Calculated properties

PBEsol gives CaPtCuGa2 (I-4m2) a density of states within about 0.4 eV of the Fermi level of 0.475 states/eV per atom.
MN12-L gives tetragonal TaAg3 (P4/mmm) a density of states within about 0.4 eV of the Fermi level of 0.562 states/eV per atom.
r²SCAN predicts that substitutional germanium on the aluminum site (Ge_Al) in triclinic Ag2AlTeSe4 (P1) (1/4 substitution) has a density of states within about 0.4 eV of the Fermi level of 0.360 states/eV per atom.
HSE06 gives the neutral germanium self-interstitial (Ge_i) in rhombohedral Mn4GeS8 (R-3m) (26 atoms per supercell) a density of states within about 0.4 eV of the Fermi level of 0.239 states/eV per atom, a spin polarisation near the Fermi level of 84.65 %, a net spin moment of the cell of 30.09 μB and a largest spin moment on one atom of 4.304 μB.